{"compound": "antipolar orthorhombic (Pbca) HfO2 with Sr on 6.25% of the cation sites and W on 6.25% of the cation sites", "system": "stress-free, one quasi-random Hf28Sr2W2O64 cell", "method": "r²SCAN+rVV10", "average QTAIM atomic charge of Sr [e]": 1.59, "average QTAIM atomic charge of Hf [e]": 2.73, "average QTAIM atomic charge of W [e]": 3.14, "average QTAIM atomic charge of O [e]": -1.34}
{"compound": "Sr-substituted Pbca HfO2 (antipolar orthorhombic), Sr/(all cations) = 6.25%, compensating O vacancy site fraction = 3.12%", "system": "clamped to the polar phase's (001) plane at 0% biaxial strain, in its own lowest orientation, one quasi-random Hf30Sr2O62 cell", "method": "r²SCAN+rVV10", "average QTAIM atomic charge of Sr [e]": 1.60, "average QTAIM atomic charge of Hf [e]": 2.72, "average QTAIM atomic charge of O [e]": -1.37}